Simulation summary

Calculations on a Si atom (in C4H12NSi; bonded to N and 2 C, and to O of the surface) of the adsorbed product of the step O-H* + SiMe2(NMe2)2 → O-SiMe2(NMe2)* + HNMe2 on hydroxylated α-cristobalite SiO₂(101) (single silanols, 4.9 OH/nm²) (surface coverage 0.61 nm⁻²) with r²SCAN on r²SCAN+rVV10 geometries (remark: the product may have lower forms) yield an initial-state Bader charge of Si (no core hole) of 2.97 e, a Bader atomic charge q(Si) in the core-hole final state, hole charge counted of 2.46 e and a Bader electrons gained by the adsorbate upon core-hole creation (overestimates the charge transfer) of 0.21.
Calculations on S replacing N (S(N)) in β-silicon nitride (net charge -3, at the N lattice position having 3 Si atoms 1.73 to 1.74 Å away) with r2SCAN yield a Bader charge on a single Si atom at 1.4 Å from the defect centre of 2.38 e, an average Bader charge of 2 Si atoms 2.1 Å from the defect center of 1.87 e, a Bader charge on a single Si atom at 2.5 Å from the defect centre of 3.02 e, an average Bader charge of 4 N atoms 2.6 Å from the defect center of -2.28 e, a net Bader charge of one nitrogen atom located 3.3 Å from the center of the defect, for the lower-valued of 2 kinds of site there of -2.34 e and a q_Bader(N) for one atom 3.3 Å from the defect center (higher of 2 distinct values at this distance) of -2.26 e.